When oxygen interstitial (O_i) in a-In-Ga-Zn-O with In:Ga:Zn = 1:3:2 (at a site where it rests at charge 0 as a peroxide ion, with O bonded to Ga at 1.94 Å, Ga at 2.12 Å, and O bonded to Zn at 2.02 Å, Ga at 2.16 Å, Zn at 2.19 Å) is calculated with HSE06 (relaxed in HSE06) (remark: a learned potential made the glass; not checked against measurements, and a related check on crystals missed; one site in one model; a lower form of another sort isn't counted), the transition level below conduction band (0/-1) is 1.51 eV, the transition level below conduction band (-1/-2) is 1.97 eV, the transition level above valence band (0/-1) is 1.32 eV and the transition level above valence band (-1/-2) is 0.86 eV.

When O_i defect in amorphous Ga-Zn oxide, cation ratio Ga:Zn = 1:2 (site that relaxes to a peroxide ion in charge state 0, with one O bonded to two Ga at 1.94 and 1.94 Å and the second O to two Zn at 2.05 and 2.06 Å) is calculated with HSE06 (relaxed in HSE06) (remark: a learned potential made the glass; not checked against measurements, and a related check on crystals missed; the RPA puts such levels lower in energy; one site in one model; a lower form exists; includes a lasting rearrangement of the glass), the transition level below conduction band (0/-2) is 1.57 eV.

We ran hybrid DFT (HSE06) on an In<sub>Mo</sub> center in 2H-molybdenum disulfide (P6<sub>3</sub>/mmc) (remark: a lower state may be missing; not checked against measurements) and found that its transition level below conduction band (-1/-2) is 0.34 eV.

When O_i defect in amorphous Ga-Zn oxide, cation ratio Ga:Zn = 2:1 (at a site where it rests at charge 0 as a peroxide ion, with O bonded to Ga at 1.90 Å, and O bonded to Zn at 2.05 Å, Zn at 2.08 Å, Ga at 2.19 Å) is calculated with HSE06 (relaxed in HSE06) (remark: a learned potential made the glass; not checked against measurements, and a related check on crystals missed; the RPA puts such levels lower in energy; one site in one model; includes a lasting rearrangement of the glass), the transition level below conduction band (0/-2) is 1.31 eV.

When oxygen interstitial (O_i) in a-In-Ga-Zn-O with In:Ga:Zn = 4:1:1 (at a site where it rests at charge 0 as a peroxide ion, with O bonded to Ga at 2.00 Å, In at 2.26 Å, Zn at 2.30 Å, and O bonded to Zn at 1.99 Å, Ga at 2.03 Å, In at 2.28 Å) is calculated with hybrid DFT (HSE06) (remark: a learned potential made the glass; not checked against measurements, and a related check on crystals missed; a single hole may be bound too weakly; one site in one model; includes a lasting rearrangement of the glass), the transition level below conduction band (0/-1) is 1.13 eV, the transition level below conduction band (-1/-2) is 0.95 eV, the transition level above valence band (0/-1) is 1.24 eV and the transition level above valence band (-1/-2) is 1.42 eV.

We ran DD-PBE0 on substitutional Cl on the O site in amorphous In-Ga-O (In:Ga = 3:1) (O site, d(O–In) = 2.15, 2.16, 2.17, 2.21 Å in the pristine structure) (remark: a learned potential made the glass; not checked against measurements; one site in one model; one of its charges may have a lower form; includes a lasting rearrangement of the glass) and found that its transition level below conduction band (+1/-1) is -0.85 eV.

We ran DD-PBE0 on hydrogen interstitial (H_i) in a-In-Sn-Zn-O with In:Sn:Zn = 3:1:2 (sample #3, 145 atoms) (remark: a learned potential made the glass; not checked against measurements) and found that its transition level below conduction band (+1/-1, between each charge's most stable site, counting only the hydride at -1) is -0.96 eV and its transition level below conduction band (+1/-1, between each charge's most stable site) is -0.48 eV.

We ran rev-vdW-DF2 on Cd on B's site beside a vacancy of N in free-standing monolayer h-BN (remark: the conduction band edge is a weakly bound state; such values missed their lab check) and found that its transition level below conduction band (0/-1) is 0.35 eV.

When O_i defect in amorphous In-Zn oxide, cation ratio In:Zn = 1:1 (at a site where it rests at charge 0 as a peroxide ion, with O bonded to Zn at 1.99 Å, In at 2.13 Å, Zn at 2.46 Å, and O bonded to Zn at 1.94 Å, In at 2.42 Å) is calculated with DFT (r2SCAN) (remark: a learned potential made the glass; not checked against measurements, and a related check on crystals missed; a single hole may be bound too weakly; one site in one model; a lower form of another sort isn't counted), the transition level below conduction band (0/-1) is 0.42 eV and the transition level above valence band (0/-1) is 0.37 eV.

We ran DD-PBE0 on substitutional N on the O site in amorphous Ga-Zn-O (Ga:Zn = 1:1) (site: O, original bonds: O–Ga 1.86 Å, O–Ga 1.87 Å, O–Zn 1.93 Å) (remark: a learned potential made the glass; not checked against measurements, and a related check on crystals missed; one site in one model) and found that its transition level below conduction band (+1/-1) is 2.22 eV and its transition level above valence band (+1/-1) is 2.20 eV.

We ran HISS on a single H trapped at an O vacancy in amorphous In–Ti–O with an In:Ti cation ratio of 5:1 (site average) (remark: a learned potential made the glass; not checked against measurements; single trapped electrons weren't searched, and may be lower in hybrids; some of its traps are shallow in r2SCAN, and may ionise in a larger cell; leaves out sites that trap nothing; at some sites another trap is over 1 eV lower) and found that its transition level below conduction band (+1/-1) is -0.48 eV and its transition level below conduction band (+1/-1, after any downhill hop at each charge) is -0.54 eV.

We ran HISS on a substitutional fluorine impurity (F_O) in amorphous In-Ga-Zn-O of composition In:Ga:Zn = 2:3:1 (nearest neighbors of the original O atom: Ga (1.91 Å), Zn (1.95 Å), Zn (1.98 Å), In (2.20 Å)) (remark: a learned potential made the glass; not checked against measurements; one site in one model; one of its charges may have a lower form; the ion has left its site, so it's more like an interstitial near a neutral vacancy; a lower form of another sort isn't counted) and found that its transition level below conduction band (+1/-1) is -0.24 eV.

When a substitutional chlorine impurity (Cl_O) in low-density (5.53 g cm⁻³) amorphous InGaZnO<sub>4</sub> (O position, pre-defect bond distances (Å): 1.86 (Ga), 1.94 (Zn), 2.32 (In), 2.40 (In)) is calculated with HSE06 (relaxed in HSE06) (remark: a learned potential made the glass; not checked against measurements; one site in one model; one of its charges may have a lower form; the ion has left its site, so it's more like an interstitial near a neutral vacancy; includes a lasting rearrangement of the glass; a lower form of another sort isn't counted), the transition level below conduction band (+1/-1) is -0.20 eV.

When O_i defect in amorphous In-Ga oxide, cation ratio In:Ga = 1:5 (at a site where it rests at charge 0 as a peroxide ion, with O bonded to Ga at 1.86 Å, Ga at 2.35 Å, and O bonded to Ga at 2.04 Å, Ga at 2.19 Å, In at 2.32 Å) is calculated with DD-PBE0 (remark: a learned potential made the glass; not checked against measurements, and a related check on crystals missed; one site in one model; includes a lasting rearrangement of the glass), the transition level below conduction band (0/-2) is 1.88 eV and the transition level above valence band (0/-2) is 2.57 eV.

When interstitial H in amorphous In-Si oxide (In:Si = 5:1) (mean over sites) is calculated with HISS (remark: a learned potential made the glass; not checked against measurements), the transition level below conduction band (+1/-1, counting only the hydride at -1) is -0.74 eV.

We ran HISS on H_i defect in amorphous In-Sn oxide, cation ratio In:Sn = 9:1 (site average) (remark: a learned potential made the glass; not checked against measurements) and found that its transition level below conduction band (+1/-1, counting only the hydride at -1) is -1.11 eV.

When H_i defect in amorphous In-Nb oxide, cation ratio In:Nb = 5:1 (site average) is calculated with hybrid DFT (HSE06) (remark: a learned potential made the glass; not checked against measurements; the RPA puts such levels lower in energy; single trapped electrons weren't searched, and may be lower in hybrids), the transition level below conduction band (+1/-1, counting only the hydride at -1) is -0.80 eV.

We ran HSE06 (relaxed in HSE06) on self-trapped holes (a peroxide at charge +2) in amorphous In-Ga-Zn oxide (In:Ga:Zn = 1:1:2) (on atoms within a few Å of an O site at E<sub>V</sub>, originally with Zn neighbours at 1.95 and 2.02 Å and In neighbours at 2.12 and 2.35 Å) (remark: a learned potential made the glass; not checked against measurements, and a related check on crystals missed; one site in one model) and found that its transition level below conduction band (+2/0) is 1.70 eV, its transition level below conduction band (+1/0) is 1.96 eV, its transition level above valence band (+2/0) is 0.95 eV and its transition level above valence band (+1/0) is 0.69 eV.

When O_i defect in amorphous In-Zn oxide, cation ratio In:Zn = 5:1 (site hosting a peroxo group at defect charge 0, one O having In neighbors at 2.26 and 2.33 Å, its partner Zn at 2.06 Å and In at 2.29 and 2.36 Å) is calculated with DFT (r2SCAN) (remark: a learned potential made the glass; not checked against measurements, and a related check on crystals missed; the RPA puts such levels lower in energy; one site in one model; includes a lasting rearrangement of the glass), the transition level below conduction band (0/-2) is 0.37 eV.

When a F<sub>O</sub> center in HfZrO<sub>4</sub> (HZO) (Cmmm) (4g site, 1 × Hf + 2 × Zr at avg. 2.10 Å) is calculated with hybrid DFT (HSE06) (remark: a lower state may be missing; a charge may not be stable; the host's gap may be too narrow; this method missed its lab check), the transition level below conduction band (+1/0) is 0.25 eV.

We ran DD-RSH-CAM on a F<sub>i</sub> center in trigonal tellurium (remark: an unsure finite-size correction; a lower state may be missing; spin-orbit coupling matters here, and is left out; this method missed its lab check) and found that its transition level below conduction band (+1/-1) is 0.12 eV.

When amorphous SnO<sub>2</sub> containing an H_i defect (sample-averaged value) is calculated with DFT (r2SCAN) (remark: a learned potential made the glass; not checked against measurements; the RPA puts such levels lower in energy; some of its traps are shallow in r2SCAN, and may ionise in a larger cell), the transition level below conduction band (+1/-1, between each charge's most stable site) is -0.77 eV.

When substitutional F on the O site in amorphous In-Zn-O (In:Zn = 1:2) (site: O, original first shell: 3 Zn at 1.92/1.99/2.08 Å + 1 In at 2.10 Å) is calculated with HISS (remark: a learned potential made the glass; not checked against measurements; one site in one model; one of its charges may have a lower form), the transition level below conduction band (+1/-1) is -0.91 eV.